Calculated properties

LAK on r2SCAN geometries run on amorphous-phase InGaZnO4, Zn atom (bonded to 4 O; 2.64 Å from the defect) at an O vacancy (charge +2; the missing O was bonded to 1 Ga and 2 Zn; nearest metals Zn at 2.6 Å, Zn at 2.8 Å, Zn at 2.9 Å, Ga at 2.9 Å and Ga at 3.5 Å) (remark: such values missed their lab check; a learned potential made the glass) finished: quadrupole coupling C_Q of ⁶⁷Zn = 31.9 MHz